Task: estimate the LAK result for Nb2Te3 (#12) (structure optimized with r2SCAN, axes chosen so that a > c > b) (remark: without dispersion, so weakly bound layers or chains may lie too far apart).
Answer: mean Fermi velocity 2.41 ×10⁵ m/s

Q: What does DFT (PBEsol) give for a cluster of 3 Pt atoms on the clean β-Si3N4(0001) surface (prior to any reaction with the substrate) (remark: the same calculation in r2SCAN+rVV10 missed its lab check; a much lower form may have been missed; the surface is metastable, as it has a lower form)?
A: The energy of the heaped or upright form less the flat-lying form is 3.54 eV.

Task: estimate the PBE0-D3(BJ)/SMD//B3LYP-D4 with no outer waters result for the aqueous conversion of [Zn(H2O)6]²⁺ (octahedral, singlet) to [Zn(H2O)5]²⁺ (trigonal bipyramidal, singlet) (balanced by liquid water) (remark: not checked against measurements).
Answer: standard Gibbs energy change at 25 °C 12.4 kJ/mol

Task: estimate the rev-vdW-DF2 on r2SCAN+rVV10 geometries result for lone Na atom on a free-standing 1H-MoS2 sheet, one layer thick, with Nb substituting for one Mo (remark: not checked against measurements).
Answer: barrier to pass through the sheet from where it lands 9.35 eV

Q: What does PBE0-D3(BJ)//ωB97X-D3(BJ) give for gaseous PMe2(OSiMe3) (name: dimethyl(trimethylsiloxy)phosphine) (remark: not checked against measurements)?
A: The vertical ionization energy is 8.12 eV and the adiabatic ionization energy is 7.21 eV.

Q: What does TASK on r2SCAN geometries give for heavily gallium-doped 4H-SiC (P6_3mc) with 0.781% silicon-site substitution (3.8×10²⁰ cm⁻³) (dopants: neutral and periodic, site: hexagonal, neighbors: 4 C, lattice: undoped r2SCAN, site symmetry: 3m, SOC: off) (remark: the same calculation in HSE06 missed its lab check; another form is close in energy, and other methods may prefer it)?
A: The optical effective mass (undoped host with as many holes in rigid bands) is 1.13 m_e and the unscreened plasma energy (undoped host with as many holes in rigid bands) is 0.678 eV.

Q: What does HSE06 at r2SCAN's lattice give for the (O_{i}–Mg_{Si}) defect complex in 4H-silicon carbide (polytype 4H, defect charge -2, local symmetry C1)?
A: The bond length O-C (at the defect) is 1.404 Å.

Task: estimate the optB88-vdW//rev-vdW-DF2 result for CH3C(O)CHCHCHCHCH on Mo(110) (remark: the same calculation in rev-vdW-DF2 missed its lab check).
Answer: formation energy (against CH4(g), H2O(g) and H2(g)) 3.91 eV